Computed values

With r2SCAN with HSE06 band edges, we obtain for crystalline Pd on amorphous Al2O3 with 7 O/nm² between them (remark: a learned potential made the glass; doubtful) a Φ_Bp of 1.834 eV.
Calculations on crystalline MoAlN2 on amorphous Al2O3 with 4.5 O/nm² between them with r2SCAN with HSE06 band edges (remark: a learned potential made the glass; doubtful) yield a Φ_Bp of 3.471 eV.
Calculations on largely disordered CdLu on a-ZrO₂, with 2 O/nm² at the interface with r2SCAN with HSE06 band edges (remark: a learned potential made the glass; doubtful) yield a Φ_Bp of 4.436 eV.
Calculations on Sn₃Cr on a-Al₂O₃ with r2SCAN with HSE06 band edges (remark: a learned potential made the glass; doubtful) yield a Φ_Bp of 4.134 eV.
Calculations on Fe₃Ir on a-HfO₂ with r2SCAN with HSE06 band edges (remark: a learned potential made the glass; doubtful) yield a Φ_Bp of 3.507 eV.
Calculations on largely disordered SrTi on amorphous ZrO2 with 2 O/nm² between them with r2SCAN with HSE06 band edges (remark: a learned potential made the glass; doubtful) yield a Φ_Bp of 4.40 eV.
With r2SCAN with HSE06 band edges, we obtain for largely disordered ReTl on a-ZrO₂, with 7 O/nm² at the interface (remark: a learned potential made the glass; doubtful) a Φ_Bp of 3.09 eV.
With r2SCAN with HSE06 band edges, we obtain for Mo3Pb on amorphous HfO2 (remark: a learned potential made the glass; doubtful) a Φ_Bp of 3.618 eV.